Calculated properties

According to an optimally tuned hybrid (PBE-based, with a spin-orbit correction), baddeleyite-type niobium oxynitride has an excess of the minimum direct energy gap over Eg as predicted by the optimally tuned hybrid of 0.12 eV.